First-principles data

Compound  System  Method  Remark  Result
Mo(110) with a (2×1) array of threefold-coordinated O adatoms at a coverage of 0.5 ML  inhibitor layer of butanethiol (bound by BuSH → C4H9S* + ½ H2), 1.82 nm² periodic slab model  optB88-vdW//r2SCAN+rVV10  r2SCAN+rVV10 missed its lab check on layers' densities and losses  reaction energy per added molecule (from 0 to 0.6 per nm²) -2.07 eV; reaction energy per added molecule (from 0.6 to 1.1 per nm²) -2.05 eV; reaction energy per added molecule (from 1.1 to 1.7 per nm²) -2.00 eV; reaction energy per added molecule (from 1.7 to 2.2 per nm²) -2.01 eV; reaction energy per added molecule (from 2.2 to 2.8 per nm²) -2.12 eV; reaction energy per added molecule (from 2.8 to 3.3 per nm²) -1.84 eV
bare Cu(111)  reaction CF3COOH → O2CCF3* + H*, 0.88 nm² cell  r2SCAN+rVV10  this method missed its lab check on barriers  activation barrier (from the adsorbed state) 0.50 eV; transition-state energy (relative to the separated reactants) -0.09 eV
2H-tungsten disulphide  V_W-V_S associate, 2H polytype, at the measured lattice, charge 0, atom: W with 5 S at 2.28 to 2.42 Å, 2.3 Å from the defect  r²SCAN  -  Bader charge of W (ground state) 1.34 e; change in the Bader charge of W (from the perfect crystal) -0.02 e
hydroxylated anatase TiO2(001) (4.7 terminal OH nm⁻²)  reaction O-TiCl3* + H2O → O-TiCl2(OH)* + HCl (co-reactant's ligand exchange; following O-H* + TiCl4 → O-TiCl3* + HCl; the grafted Ti is bonded to one O and one OH of the surface), 1.28 nm² simulation cell  RPBE//r2SCAN+rVV10  r2SCAN+rVV10 missed its lab check on barriers; a higher saddle may lie on the way; the barrier may be largely the molecule's release from another site  activation barrier (from the adsorbed state) 0.46 eV; transition-state energy (relative to the separated reactants) 0.17 eV